{"formula": "SiH3SiH2 adsorbed on Cl-precovered (9.5 nm⁻²) Si-terminated NiSi2(111)", "case": "supercell area of 1.15 nm²", "xc": "optB88-vdW//rev-vdW-DF2", "remark": "the same calculation in rev-vdW-DF2 missed its lab check on clean surfaces; the surface itself rearranges; the layer rearranges into a higher form than its reference, and a lower one may exist", "formation energy (against SiH4(g) and H2(g)) [eV]": 0.48, "change in adsorption energy from the clean surface (positive if weaker) [eV]": 1.22}
{"formula": "interstitial hydrogen in amorphous indium antimony oxide (In:Sb = 5:1)", "case": "site-averaged, EF at the CBM, relative to ½H2", "xc": "DD-PBE0", "remark": "a learned potential made the glass; not checked against measurements", "formation energy (charge +1) [eV]": -0.96, "formation energy (charge -1, counting only the hydride at -1) [eV]": 1.35}
{"formula": "SiBrCH3 adsorbed on the (110) facet of tetragonal-phase MoSi2 terminated by molybdenum and silicon", "xc": "optB88-vdW//rev-vdW-DF2", "remark": "the same calculation in rev-vdW-DF2 missed its lab check; some starts fell apart, so it may be short-lived", "formation energy (against CH4(g), SiH4(g), HBr(g) and H2(g)) [eV]": -1.59}
{"formula": "H_O in a-SnZnO (Sn:Zn = 1:1)", "case": "site average, EF at the conduction-band edge, referenced to ½O2 and ½H2", "xc": "HISS", "remark": "a learned potential made the glass; not checked against measurements; some of its traps are shallow in r2SCAN, and may ionise in a larger cell", "formation energy (charge -1) [eV]": 4.05}
{"formula": "atomic H adsorbed on Co/Si-terminated CoSi(100) precovered with 1.9 (EtCp) per nm²", "case": "supercell area of 1.56 nm²", "xc": "rev-vdW-DF2", "remark": "this method missed its lab check on clean surfaces", "formation energy (against H2(g)) [eV]": -0.24}
{"formula": "ZrHF3 adsorbed on Al-terminated D023-ZrAl3(110)", "xc": "optB88-vdW//rev-vdW-DF2", "remark": "the same calculation in rev-vdW-DF2 missed its lab check", "formation energy (against Zr(s), HF(g) and H2(g)) [eV]": -7.11}
{"formula": "molecular O2 trapped interstitially in an amorphous In/Ga/Zn oxide, In:Ga:Zn = 5:1:3", "case": "relative to O2 in the gas phase, Fermi level at the CBM, averaged over positions next to voids", "xc": "HISS", "remark": "a learned potential made the glass; not checked against measurements, and a related check on crystals missed; without dispersion", "formation energy (charge 0) [eV]": 1.16}
{"formula": "cyclo[C(CHCH)CH(O)CHCHCH] adsorbed on Rh(100)", "xc": "optB88-vdW//rev-vdW-DF2", "remark": "the same calculation in rev-vdW-DF2 missed its lab check", "formation energy (against CH4(g), H2O(g) and H2(g)) [eV]": 6.33}
{"formula": "an O vacancy near the interface of orthorhombic HfO2(100) on amorphous Al2O3", "case": "1.9 Å into the amorphous Al2O3 from interface 2, at a site bonded to 3 Al, Fermi level at the VBM of orthorhombic HfO2, against O2 molecules", "xc": "HSE06", "remark": "one site in one model; not converged with the cell's size; not checked against measurements", "formation energy (charge +1) [eV]": 3.32, "formation energy (charge 0) [eV]": 6.32}
{"formula": "V_N near the SiO2/GaN(1-100) interface", "case": "1.7 Å into the GaN from interface 1, at a site bonded to 4 Ga, Fermi level at the VBM of GaN, against N2 molecules", "xc": "HISS", "remark": "one site in one model; not checked against measurements", "formation energy (charge 0) [eV]": 4.01, "formation energy (charge -2) [eV]": 12.33, "formation energy (charge -3) [eV]": 17.31}
{"formula": "Ru(Me-amd)(CO) adsorbed on Ru(10-15) precovered with 11.8 O per nm²", "case": "1.35 nm² cell, Me-amd: N,N'-dimethylacetamidinate", "xc": "RPBE//rev-vdW-DF2", "remark": "the same calculation in rev-vdW-DF2 missed its lab check on clean surfaces; the search may have missed a lower arrangement of the layer", "formation energy (against Ru(s), CH4(g), NH3(g), H2O(g) and H2(g)) [eV]": 7.91}
{"formula": "N on O's site in amorphous In-Ga oxide (In:Ga = 1:5)", "case": "mean over sites, Fermi level at the conduction band minimum, against ½N2 and ½O2", "xc": "DD-PBE0", "remark": "a learned potential made the glass; not checked against measurements, and a related check on crystals missed", "formation energy (charge +1) [eV]": 6.42, "formation energy (charge -1) [eV]": 2.98}
{"formula": "adsorbed COOH on Mo(110) with preadsorbed N(CH3)2 at 2.7 per nm²", "case": "supercell area of 1.12 nm²", "xc": "optB88-vdW//rev-vdW-DF2", "remark": "the same calculation in rev-vdW-DF2 missed its lab check on clean surfaces", "formation energy (against H2O(g), CH4(g) and H2(g)) [eV]": 0.39, "change in adsorption energy from the clean surface (positive if weaker) [eV]": -0.12}
{"formula": "interstitial H near the interface of HfO2/SiO2 on Si0.5Ge0.5(001) strained to Si", "case": "1.3 Å into the amorphous SiO2 from interface 1, the upper (001) face of Si0.5Ge0.5 against SiO2, bonded to 1 Si at charge +1, bonded to 1 Si at charge -1, Fermi level at the VBM of Si0.5Ge0.5, against H2 molecules", "xc": "r2SCAN", "remark": "one site in one model; its rebonding leaves an atom further out short of a bond; not checked against measurements", "formation energy (charge 0) [eV]": 0.82}
{"formula": "O_i near the interfaces of Hf0.5Zr0.5O2 with a SiO2 interlayer on Si(001)", "case": "0.1 Å into the amorphous Hf0.5Zr0.5O2 from interface 2, the first interface of SiO2 with Hf0.5Zr0.5O2, bonded to 1 Si + 2 Zr at charge 0, bonded to 1 Si + 2 Zr at charge -2, Fermi level at the VBM of Si, against O2 molecules", "xc": "HSE06", "remark": "one site in one model; the defect moves or rebonds away from this site; not checked against measurements", "formation energy (charge 0) [eV]": 1.14}
{"formula": "interstitial H near the interface of HfO2/SiO2 on Si(110)", "case": "1.2 Å into the Si from interface 1, the upper (110) face of Si against SiO2, bonded to 1 O at charge +1, bonded to 1 Si at charge -1, Fermi level at the VBM of Si, against H2 molecules", "xc": "HISS", "remark": "one site in one model; not checked against measurements", "formation energy (charge 0) [eV]": 1.02}
{"formula": "single added water, H₂O or 2OH, in amorphous Ga–Zn–O (Ga:Zn = 1:1 at.)", "case": "averaged over void-adjacent sites, EF at the CBM, relative to H₂O(g)", "xc": "DD-PBE0", "remark": "a learned potential made the glass; not checked against measurements, and a related check on crystals missed; without dispersion", "formation energy (charge 0, as two hydroxyls) [eV]": -0.76, "formation energy (charge 0, as a whole molecule) [eV]": -0.38}
{"formula": "Ta_Al defect near the interface between amorphous Al2O3 and the amorphous InGaZnO4 beneath it", "case": "0.4 Å into the amorphous Al2O3 from interface 2, at a site bonded to 4 O, Fermi level at the VBM of amorphous InGaZnO4, against bcc Ta and fcc Al", "xc": "r2SCAN", "remark": "one site in one model; includes a wider rearrangement of the stack; not converged with the cell's size; not checked against measurements", "formation energy (charge +2) [eV]": -2.87}
{"formula": "Hf on Si's site near the interface of orthorhombic Hf0.5Zr0.5O2(100) on amorphous SiO2", "case": "1.2 Å into the amorphous SiO2 from interface 2, at a site bonded to 4 O, Fermi level at the VBM of orthorhombic Hf0.5Zr0.5O2, against hcp Hf and Si", "xc": "HISS", "remark": "one site in one model; a hybrid's energy for a metal is a doubtful reference; not checked against measurements", "formation energy (charge 0) [eV]": -1.72}
{"formula": "dmap adsorbed on Al-terminated Ni2Al3(10-11)", "case": "dmap: 1-dimethylamino-2-propoxide", "xc": "optB88-vdW//rev-vdW-DF2", "remark": "the same calculation in rev-vdW-DF2 missed its lab check", "formation energy (against CH4(g), H2O(g), NH3(g) and H2(g)) [eV]": 1.68}
{"formula": "SiH2Cl adsorbed on Si-terminated C54-TiSi2(111) precovered with 5.9 I per nm²", "case": "1.36 nm² cell", "xc": "rev-vdW-DF2", "remark": "this method missed its lab check on clean surfaces; the layer has a lower arrangement that the search missed", "formation energy (against SiH4(g), HCl(g) and H2(g)) [eV]": -0.84, "change in adsorption energy from the clean surface (positive if weaker) [eV]": 0.51}
{"formula": "Ir(cyclo[CH2CHCHCHCHCH])(EtCp)* on Ir(100)", "xc": "rev-vdW-DF2", "remark": "this method missed its lab check; an adsorbate's ring lies on the surface, and has nearly left its metal", "formation energy (against Ir(s), CH4(g) and H2(g)) [eV]": 9.25}
{"formula": "O vacancy near the o-Hf0.5Zr0.5O2(100)/a-Al2O3 interface", "case": "5.9 Å into the orthorhombic Hf0.5Zr0.5O2 from interface 1, at a site bonded to 1 Hf + 2 Zr, Fermi level at the VBM of orthorhombic Hf0.5Zr0.5O2, against O2 molecules", "xc": "HISS", "remark": "one site in one model; not checked against measurements", "formation energy (charge +1) [eV]": 2.01, "formation energy (charge 0) [eV]": 6.81, "formation energy (charge -1) [eV]": 12.65, "formation energy (charge -2) [eV]": 18.43}
{"formula": "interstitial H near the interface of SiO2 on Si(001)", "case": "0.5 Å into the Si from interface 1, bonded to 2 Si at charge +1, bonded to 1 Si at charge -1, Fermi level at the VBM of Si, against H2 molecules", "xc": "r2SCAN", "remark": "one site in one model; not checked against measurements", "formation energy (charge 0) [eV]": 1.27}